First-principles data

Q: What does LDA give for ordered LiTa₀.₅Nb₀.₅N₂ (C2/m)?
A: The lattice constant a is 10.04 Å, the lattice constant b is 3.053 Å, the lattice constant c is 5.287 Å, the density is 7.153 g/cm³, the mean distance to the nearest neighbour is 2.116 Å and the β of the conventional cell is 100.1 °.

Task: estimate the MACE-MPA-0 (machine-learned potential) result for the (110) surface of SnSiO4 (C2221) (15.3 Å film).
Answer: surface energy 0.5 J/m²

Q: What does rev-vdW-DF2 give for a sheet of SnPS3 (R-3) (1 layer)?
A: The electron affinity is 4.3 eV.

Task: estimate the WC result for ordered W₀.₅Mo₀.₅Si₂ (Cmme) (remark: doubtful: it includes the strain energy of another functional's geometry).
Answer: energy of formation -0.5 eV per atom

Q: What does PBE give for S on the Cl site in MgCl₂ (P4₂/mnm) (biaxial ε_∥ = -1% on (001), doping level 1/16)?
A: The lattice constant a is 5.954 Å, the lattice constant c is 3.774 Å, the mean distance from the doped site to its 3 nearest neighbours is 2.539 Å and the change in volume per atom is 0.361 %.

Q: What does revTPSS give for a thin film exposing the (110) face of BaTe (~10 Å thick)?
A: The ionization potential is 4.0 eV.

Task: estimate the r2SCAN+D3(BJ)-ATM result for a neutral Mo vacancy in A15 Mo3Os (Pm-3n) (32-atom cell, Os-rich).
Answer: defect formation energy 2.6 eV

Q: What does PBEsol give for a thin film exposing the (10-10) face of LiAuSn (~8 Å thick, outermost Sn replaced by Zn)?
A: The density of states within about 0.2 eV of the Fermi level is 0.309 states/eV per atom.

Q: What does rev-vdW-DF2 give for HfSi₃O₈ (Immm) (remark: doubtful: it includes the strain energy of another functional's geometry)?
A: The energy of mixing from SiO2 and HfO2 in the P42/mnm structure is 158.5 meV/atom.

Q: What does HSE06@PBE give for a (11-20)-oriented ordered Ga₀.₅Al₀.₅N surface (P3m1) (film thickness 9.5 Å)?
A: The calculated smallest direct gap is 3.483 eV.

Task: estimate the r²SCAN result for In₃P₂As (Imm2).
Answer: volume 27 Å³ per atom

Task: estimate the SCAN result for a two-dimensional structure of WSe₂.
Answer: ionization potential 5.3 eV

Task: estimate the PBE+D3(BJ) result for 1T-SnSSe.
Answer: volume 24 Å³ per atom

Q: What does r²SCAN give for a two-dimensional structure of As₂Se₃ (P2₁/c) (3 ML)?
A: The mean electron mass is 0.73 electron masses.

Q: What does HSEsol give for a (0001)-oriented β-Sn₃N₄ surface (film thickness 6.9 Å)?
A: The electron affinity is 5.5 eV.

Q: What does BLYP give for a (0001)-oriented C40 VSi₂ surface (film thickness 6.3 Å)?
A: The density of states within about 0.2 eV of the Fermi level is 0.716 states/eV per atom, the spin polarisation near the Fermi level is -6.44 % and the largest spin moment on one atom is 1.134 μB.

Task: estimate the PBEsol result for the (10-10) surface of RuCu (R-3m) (5.3 Å film).
Answer: surface energy 2.5 J/m²

Q: What does r²SCAN give for SnGe2N4 (I-42d) (remark: doubtful)?
A: The hole mass (harmonic mean over directions) is 2.004 m_e.

Q: What does MACE-MPA-0 (machine-learned potential) give for a (001)-oriented MoCr₂Si₆ surface (C222) (film thickness 12.9 Å)?
A: The surface energy is 1.7 J/m².

Task: estimate the PBE result for a neutral Ga vacancy (next to 1 Ga, 1 S and 2 Se) in a sheet of Ga2SeS (36-atom cell).
Answer: height between the outermost atoms 5.113 Å, mean outward shift of the defect site's first shell of neighbours -0.499 Å and largest shift of a host atom 0.920 Å

Q: What does SevenNet-0 (machine-learned potential) give for Al2SiO5 (Cmcm)?
A: The energy of formation is -2.9 eV per atom.
Experimentally, Al2SiO5 (phase not stated) has a formation enthalpy of -619.5 kcal/mol (298 K).

Task: estimate the r²SCAN result for the (010) surface of baddeleyite-type NbNO (P21/c) (10.0 Å film).
Answer: ionization potential 3.1 eV

Q: What does PBEsol give for a neutral vacancy on the N sublattice (site 2 of 3) in ordered Ta₀.₂Nb₀.₈N (P-6m2) (supercell size: 40 atoms, reference: pure elements)?
A: The defect formation energy is 4.8 eV.

Task: estimate the PBE0@PBE result for the (0001) surface of beta-Ge3N4 (P63/m) (7.7 Å film).
Answer: calculated band gap 2.8 eV